Simulation summary

formula & space group & system & theory & electronic density of states near the Fermi level (within about 0.4 eV) [states/eV per atom] & spin polarisation of the electronic states near the Fermi level [%] & total magnetic moment per cell [μB] & max. atomic spin moment ms [μB] \\
\hline
trigonal Ti2Pt2Se5Te3 & P3m1, #156 & neutral missing selenium atom (site 4 of 5), 36-atom supercell & r2SCAN+D3(BJ) & 0.471 & 14.95 & 0.557 & 0.207 \\